α-RuP4 [P21/c], (010) surface, 9.3 Å film
functional: HSEsol
EA: 4.6 eV

PuOF [P4/nmm, #129], (100) slab, film thickness 3.9 Å
functional: r²SCAN
EA: 2.3 eV